Within r²SCAN+D3(BJ)-ATM, a (110) slab of tetragonal AgBSe<sub>2</sub> (I-42d, #122) (8.0-Å-thick slab) is found to have an ionization potential (IP) of 5.61 eV.

Within r2SCAN meta-GGA, a film, in (110) orientation, of ordered Mg<sub>0.5</sub>Zn<sub>0.5</sub>Te (ca. 11 Å thick, outermost tellurium exchanged for selenium) is found to have an ionization potential (IP) of 5.70 eV.

A film, in (10-10) orientation, of Mg<sub>6</sub>MnGa<sub>2</sub> intermetallic (thickness ≈ 14 Å, indices referred to the ordered cell) was studied in DFT-LDA (remark: not the ground state), where its workfunction equals 4.04 eV.

Within r²SCAN+rVV10, rhombohedral MgSnSi<sub>2</sub>O<sub>6</sub> (R3, #146) is found to have a CBM effective mass of 1.32 m₀.

A (001) slab of monoclinic Rh<sub>2</sub>Pt<sub>5</sub> intermetallic (C2/m, #12) (6.1-Å-thick slab) was studied in DFT (PBEsol), where its workfunction equals 5.21 eV.

rhombohedral Li<sub>2</sub>PbGeCl<sub>6</sub> (R3, #146) was studied in vdW-DF3-opt2, where its directional harmonic mean hole mass ⟨1/m<sub>h</sub>*⟩⁻¹ equals 4.275 m₀.

S replacing O (SO) (next to 1 Ir) in tetragonal barium iridium oxide (Ba<sub>2</sub>IrO<sub>4</sub>) (I4/mmm, #139) (1 in every 20 substituted) was studied in HSE06 hybrid DFT, where its ΔE<sub>sub</sub> equals 1.85 eV.

monoclinic Ta<sub>2</sub>WMo<sub>8</sub> intermetallic (C2/m, #12) was studied in SG4 (remark: doubtful: it includes the strain energy of another functional's geometry), where its formation energy from the elements equals -0.08 eV/atom.